## SrRhO6I in P312
DFT (PBEsol) results
cell volume per atom: 14.0 Å³/atom

## RhCo4(0001) surface in R-3m, rhombohedral, film 10.1 angstroms in thickness
DFT (PBEsol) results
mean nearest-neighbour distance: 2.412 Å
separation of the film's two opposite outermost atomic planes: 8.065 Å
shortest nearest-neighbor distance: 2.382 Å

## AuBi2Sb in R-3m, neutral Bi vacancy, 28-atom cell, from the pure elements
HSE06 hybrid DFT results
remark: doubtful: it includes the strain energy of another functional's geometry
E_f: 1.10 eV

## Nb5Al in Cmmm, orthorhombic
rev-vdW-DF2 results
near-Fermi-level density of states (DOS, window half-width ≈ 0.2 eV): 0.905 states/eV per atom

## Sc2Se in P63/mmc, (10-11) surface, 8.9 Å film
DFT-LDA results
calculated energy band gap: 0.00 eV

## ordered Cu2SnTe2.5S0.5 in P1, triclinic
DFT (PBEsol) results
cell volume per atom: 26.4 Å³/atom

## half-Heusler TiPtGe, Ru replacing Ti (Ru_Ti), sublattice concentration 1/8
r2SCAN meta-GGA results
net spin magnetic moment per cell: 4 μ_B
highest spin magnetic moment among all atomic sites: 2.301 μ_B

## WGe2 (tungsten digermanide) in Fmmm, orthorhombic
HSE06 hybrid DFT results
calculated energy band gap: 0.00 eV

## Ni4Cu3Zn(100) surface in I4/mmm, tetragonal, film 4.0 angstroms in thickness
HISS results
magnetization M: 0.48 μB per atom

## Sc2HfB6 in P6/mmm, hexagonal
mBEEF results
near-Fermi-level density of states (DOS, window half-width ≈ 0.4 eV): 0.232 states/eV per atom

## RhNi(100) surface in I4_1/amd, tetragonal, film 3.6 angstroms in thickness
HSE06 hybrid DFT results
near-Fermi-level density of states (DOS, window half-width ≈ 0.2 eV): 0.303 states/eV per atom
spin polarisation in the vicinity of the Fermi level: -5.41 %
highest spin magnetic moment among all atomic sites: 1.321 μ_B

## Au4Ag3Sn2(100) surface in C2/m, monoclinic, film 4.4 angstroms in thickness
SG4 results
remark: doubtful: it includes the strain energy of another functional's geometry
surface energy per unit area: 0.95 J m⁻²

## Hf6NbC7 in R-3m, rhombohedral
HSE06 hybrid DFT results
near-Fermi-level density of states (DOS, window half-width ≈ 0.4 eV): 0.144 states/eV per atom

## La7Ir3 in P6_3mc, hexagonal, neutral La vacancy defect (Vac_La) (site 1 of 3), supercell size: 40 atoms
r2SCAN meta-GGA results
near-Fermi-level density of states (DOS, window half-width ≈ 0.4 eV): 1.018 states/eV per atom

## InSbSe2 in R-3m, (11-20) surface, 18.7 Å film
DFT-LDA results
WF: 4.38 eV

## NbCuAl in I4mm, tetragonal, neutral Cu antisite on the Nb site (Cu_Nb), relative to the pure elements, supercell of 27 atoms
r2SCAN+SOC results
E_f: 1.27 eV